MACE-MPA-0 (machine-learned potential) run on intermetallic Ti2MoAl (#123) finished: bulk modulus B_0 = 138 GPa
PET-MAD-S 1.6 (machine-learned potential) run on CsRbCd2Bi2 (P4mm), on the lattice of CsRbMg2Bi2 finished: bulk modulus B_0 = 17 GPa
SevenNet-l3i5 (machine-learned potential) run on Pt2Zr2TiHfSi6 (#8) finished: bulk modulus B_0 = 142 GPa
SevenNet-l3i5 (machine-learned potential) run on W2CoPt2Si4 (P3m1) finished: bulk modulus B_0 = 178 GPa